Calculated properties

Crystal; Symmetry; Theory; Mean distance from As to its 2 nearest neighbours [Å]
orthorhombic MgSiAsP; I212121, #24; DFT-PBEsol; 2.346
orthorhombic ordered Na2AgSb0.5As0.5; Amm2, #38; DFT-PBE; 2.564